Computed values

Calculations on La<sub>3</sub>Zn<sub>3</sub>SiGe<sub>2</sub> in R32 with PBEsol yield a formation energy from the elements of -0.69 eV/atom.
Calculations on KBrF<sub>2</sub> in P6<sub>3</sub>/mmc with LDA yield a formation energy from the elements of -2.01 eV/atom.